DFT results

We ran PBE0 on ordered In₀.₅Ga₀.₅Sb in P4̄m2 (superlattice period 4 + 4) (remark: doubtful: differences from other cells or methods may come from unequal k-meshes, smearings or other settings) and found that its calculated band gap is 0.8 eV. Experiment gives In0.5Ga0.5Sb (alloy, F-43m) a band gap of 0.34 eV.
When Sc₂Se₅Sn in P1̄ is calculated with rVV10, the calculated band gap is 0.0 eV.
We ran r2SCAN+rVV10 on PbHg3ZnS5 in R3m and found that its calculated band gap is 0.4 eV.
When BrO₄Sb₃ in P4/mmm is calculated with LDA, the calculated band gap is 0.4 eV.
When Ba2Al3Si in P-6m2 is calculated with HSE06, the calculated band gap is 0.0 eV.
When Cl₆SnZr in R3̄ (ε_[0001] = +1.6%, uniaxial) is calculated with PBEsol, the calculated band gap is 2.1 eV.
When SnSe2 in P63/mmc is calculated with HISS+SOC, the calculated band gap is 0.0 eV. When SnSe2 (phase not stated) is measured, the band gap is 1.0 eV (single crystal, indirect, forbidden transitions, optical absorption).
We ran MVS on NiPdSi₂ in Cm and found that its calculated band gap is 0.0 eV.